When a neutral O interstitial in Ir$_{2}$Sc$_{2}$O$_{7}$ (space group Fd$\bar{3}$m) (44-atom simulation cell) is calculated with r²SCAN+D3(BJ)-ATM, the average DOS within approximately ±0.4 eV of the Fermi level is 0.366 states/eV per atom.

When ordered MgS$_{0.5}$Te$_{0.5}$ (space group R3m) is calculated with PBEsol+SOC (remark: doubtful: it includes the strain energy of another functional's geometry), the formation energy per atom is -1.06 eV atom⁻¹.

When a (001)-oriented surface of AuLaS$_{2}$ (space group Pmma) (slab thickness = 5.8 Å) is calculated with r²SCAN+rVV10+SOC, the conduction band minimum below the vacuum level is 3.09 eV.

When Au$_{4}$SiO$_{4}$ (space group P4$_{2}$/n) is calculated with r²SCAN, the c$_{44}$ is 19.56 GPa, the Hill-averaged Poisson ratio is 0.419, the aggregate compressional wave velocity V$_{P}$ is 3.184 km s⁻¹, the isotropic aggregate V$_{S}$ is 1.187 km s⁻¹ and the θ$_{D}$ from elastic constants is 163.2 K.

When a Sb atom occupying a Mo lattice site in MoNbCN (space group P$\bar{6}$m2) (1/8 substitution) is calculated with r²SCAN, the substitution energy is 5.28 eV.

We ran r²SCAN on ordered Ta$_{0.75}$Nb$_{2.25}$Cr (space group Pm$\bar{3}$m) and found that its average DOS within approximately ±0.4 eV of the Fermi level is 1.177 states/eV per atom and its Nb$_{3}$Cr–Ta$_{3}$Cr mixing energy (Fm$\bar{3}$m endmembers as reference) is 16.23 meV per atom.

We ran HSE on BaPdNiZn (space group R3m) (remark: doubtful: it includes the strain energy of another functional's geometry) and found that its formation energy per atom is -0.39 eV atom⁻¹.

When Ti3Nb3Ge4 (space group Amm2) is calculated with r²SCAN, the cell length a is 3.515 Å, the lattice parameter b is 9.604 Å and the c-axis length is 9.659 Å.

When a neutral W vacancy in TaNbW2S8 (space group P-6m2) (48-atom cell, from the pure elements) is calculated with optB88-vdW (remark: doubtful: it includes the strain energy of another functional's geometry), the formation enthalpy is 5.81 eV.

When Mn substituting for Be in zinc-blende BeS (space group F-43m) (1 in 27) is calculated with r²SCAN, the net spin magnetization integrated over the cell is 5 μB and the maximum site-projected spin moment is 4.179 μB.

When a Hf atom occupying a Mo lattice site in GaMo$_{2}$C MAX phase (1/16 substitution) is calculated with GGA-PBEsol, the average DOS within approximately ±0.4 eV of the Fermi level is 0.579 states/eV per atom.

We ran MGGAC on a neutral Ge vacancy in HfGeSiN4 (space group I212121) (28-atom cell) (remark: doubtful: the cell, or its vacuum, may be too small for this result) and found that its theoretical widest gap in the density of states around E$_{F}$ is 2.379 eV and its theoretical electronic gap between occupied and empty levels is 0.446 eV.

We ran vdW-DF3-opt1 on a neutral N-on-C antisite in Nb3CN2 (space group Cmc21) (24-atom cell, from the pure elements) (remark: doubtful: it includes the strain energy of another functional's geometry) and found that its formation enthalpy is -1.63 eV.

We ran SCAN+rVV10 on a (11$\bar{2}$0)-oriented surface of Zn$_{2}$CdSe$_{2}$Te (space group P3m1) (slab thickness = 8.4 Å) and found that its conduction band minimum below the vacuum level is 3.89 eV.

When a P atom occupying a Ge lattice site in ordered Ge$_{0.125}$Si$_{0.875}$ (space group P2/c) (1/4 substitution) is calculated with LDA, the substitution energy is 0.10 eV.

When CaSe (space group P6$_{3}$/mmc) is calculated with HSE, the theoretical E$_{g}$ is 2.58 eV. In experiments on CaSe (NaCl structure, Fm-3m), the band gap is 3.85 eV (2 K, indirect, X-Gamma).

We ran r²SCAN on a neutral vacancy on the Na sublattice (site 1 of 2) in MnCdNa$_{2}$Cl$_{6}$ (space group R3) (30-atom simulation cell) and found that its average outward movement of the atoms coordinating the defect site is 0.027 Å and its maximum host-atom displacement Δr$_{max}$ is 0.214 Å.

When a Cl atom occupying a Br lattice site in InSb$_{2}$O$_{4}$Br (space group P4/mmm) (1/4 substitution) is calculated with HSE, the theoretical widest gap in the density of states around E$_{F}$ is 1.783 eV and the theoretical electronic gap between occupied and empty levels is 1.783 eV.

We ran HSEsol on a (110)-oriented surface of Sn$_{2}$GaSb (space group I$\bar{4}$2d) (slab thickness = 4.5 Å) and found that its theoretical E$_{g}$ is 0.00 eV.

When Au$_{3}$Sb$_{2}$ (space group P2$_{1}$/c) is calculated with HSE03, the average DOS within approximately ±0.4 eV of the Fermi level is 0.338 states/eV per atom.

We ran rev-vdW-DF2 on an isolated sheet of ordered GaTe$_{0.5}$S$_{0.5}$ (space group P$\bar{3}$m1) (1L) and found that its conduction-band effective mass is 0.19 m₀.

When Al$_{2}$AgAu$_{2}$La (space group P$\bar{3}$m1) is calculated with PET-OMAD-S (machine-learned potential), the c$_{44}$ is 30.74 GPa, the Hill-averaged Poisson ratio is 0.331, the aggregate compressional wave velocity V$_{P}$ is 3.786 km s⁻¹, the isotropic aggregate V$_{S}$ is 1.903 km s⁻¹ and the θ$_{D}$ from elastic constants is 234.7 K.

We ran HSE on the (100) surface of Ca6AuAg (space group I4/mmm) (10.4 Å film) and found that its theoretical E$_{g}$ is 0.00 eV.

We ran r²SCAN on a (11$\bar{2}$0)-oriented surface of BiSnSc$_{4}$N$_{2}$ (space group P$\bar{6}$m2) (slab thickness = 5.0 Å) and found that its mean nearest-neighbour distance is 2.331 Å, its slab thickness between the outermost nuclei is 4.365 Å and its minimum atomic pair distance r$_{min}$ is 2.047 Å.